| formula | symmetry | system | method | remark | result |
|---|---|---|---|---|---|
| tetragonal Sr₄Rh₂Au₂CN | I4/mmm | - | DFT (PBEsol) | - | density of states within about 0.4 eV of the Fermi level 0.318 states/eV per atom; shear modulus (Hill average) 36.57 GPa; Young's modulus (Hill average) 94.05 GPa; highest zone-centre vibration of the computed cell 875.6 cm⁻¹; energy of mixing from Sr2RhAuN and Sr2RhAuC in the P4/mmm structure -26.65 meV/atom; Poisson's ratio (Hill average) 0.286 |
| tetragonal BaTiPt (1 0 0) | P4/nmm | film thickness 11.3 Å | DFT (PBEsol) | - | density of states within about 0.2 eV of the Fermi level 1.433 states/eV per atom |
| rhombohedral NbMo₇ | R-3m | neutral antisite molybdenum on the niobium sublattice (Mo(Nb)), Mo-rich limit, 32-atom supercell | PET-MAD-S 1.6 (machine-learned potential) | - | formation energy -0.04 eV |
| orthorhombic ordered InP₀.₅As₀.₅ (1 0 0) | Pmn2₁ | film thickness 8.5 Å | MACE-MPA-0+D3(BJ) (machine-learned potential) | - | surface energy 0.69 J/m2 |
| monoclinic Mo₃S₅Te | Cm | sheet, 1L | r2SCAN-L | doubtful | ionization energy 5.33 eV |
| tetragonal Y₅PdIn₄ (1 1 0) | P4/mmm | film thickness 5.0 Å | DFT (PBEsol) | - | density of states within about 0.2 eV of the Fermi level 0.902 states/eV per atom |
| tetragonal magnesium boron nitride (Mg₃BN₃) | P4/mmm | magnesium-site silver (Ag(Mg)) (4-fold site), substituted fraction x = 1/24 | DFT (PBEsol) | - | substitution energy 3.31 eV |
| rhombohedral BaAu₂Sn | R-3m | - | r2SCAN+SOC | doubtful: it includes the strain energy of another functional's geometry | formation energy -0.60 eV/atom |
| perovskite strontium stannate | Pnma | tin-site iron (Fe(Sn)), substituted fraction x = 1/8 | vdW-DF-cx | - | net spin moment of the cell 4 μB; largest spin moment on one atom 3.138 μB |
| tetragonal ZrAuAl₂ | P4/mmm | neutral antisite aluminum on the gold sublattice (Al(Au)), 32-atom supercell | LDA (VWN) | - | density of states within about 0.4 eV of the Fermi level 0.376 states/eV per atom |
| rhombohedral Lu₃Pd₄ | R-3 | - | HISS | - | density of states within about 0.4 eV of the Fermi level 0.356 states/eV per atom |
| orthorhombic La₂Pd₃AgP₄ | C222 | palladium-site platinum (Pt(Pd)) (4-fold site), substituted fraction x = 1/9 | PET-OMat-S (machine-learned potential) | - | substitution energy 0.09 eV |
| monoclinic Co₆Cu (0 0 1) | C2/m | film thickness 7.3 Å | hybrid DFT (HSE06) | - | computed band gap 0.00 eV |
| TiMnGaC | P63mc | - | DFT (r2SCAN) | doubtful | bulk modulus 110 GPa |
| trigonal Ta₆CoSn₂ | P31m | neutral antisite tantalum on the tin sublattice (Ta(Sn)), 27-site supercell, all Δμ = 0 relative to the elemental phases | DFT-LDA | doubtful: it includes the strain energy of another functional's geometry | formation energy 1.29 eV |
| Fe3Co | I4/mmm | neutral Co vacancy, 32-atom cell, Fe-rich | r2SCAN+rVV10 | - | formation energy 2.45 eV |
| monoclinic ordered Sn₀.₇₅Ge₀.₂₅P | C2/m | - | rev-vdW-DF2 | - | formation energy 0.06 eV/atom |
| orthorhombic Ag₂CrGaF₈ | Cmmm | - | hybrid DFT (HSE06) | - | computed band gap 4.04 eV |
| orthorhombic CsHO (1 0 0) | Pnma | film thickness 4.4 Å | DFT-LDA | - | ionization energy 3.89 eV |
| trigonal In₂AlNAs₂ (11-20) | P3m1 | film thickness 7.9 Å | hybrid DFT (HSE06) | doubtful: it includes the strain energy of another functional's geometry | surface energy 0.45 J/m2 |
| monoclinic ScInF₄ | C2/c | indium-site thallium (Tl(In)), substituted fraction x = 1/6 | DD-RSH-CAM | - | computed widest gap near the Fermi level 4.908 eV; computed gap between filled and empty levels 4.908 eV |
| rhombohedral ordered In₀.₆Ga₀.₄As₀.₄Sb₀.₆ | R3m | arsenic-site germanium (Ge(As)) (next to 4 In), substituted fraction x = 1/8 | SevenNet-0+D3(BJ) (machine-learned potential) | - | substitution energy 0.63 eV |
| orthorhombic calcium selenate (CaSeO₄) | Cmce | selenium-site vanadium, substituted fraction x = 1/4 | SOGGA | - | net spin moment of the cell 1 μB; largest spin moment on one atom 0.197 μB |
| Ti2NiAl3 | P63/mmc | - | PET-OMat-S (machine-learned potential) | - | volume 15.0 Å³/atom |